When CaGeSi [R3m] is calculated with PBEsol, the density of states within about 0.2 eV of the Fermi level is 0.209 states/eV per atom and the mean Fermi velocity is 4.311 10⁵ m/s.
We ran PBE+U on the Tb-Eu-Zn compound Tb₂EuZn₁₁ [Immm] and found that its volume is 18.6 Å³/atom.
When Pt₈In₂Sb (platinum indium antimonide) [P4/mmm] is calculated with PET-OMAD-S (machine-learned potential), the lowest optical phonon at the zone centre (negative if imaginary) is 49.85 cm⁻¹.
We ran MACE-MPA-0 (machine-learned potential) on ZrSiO [P4/nmm] and found that its bulk modulus is 212 GPa.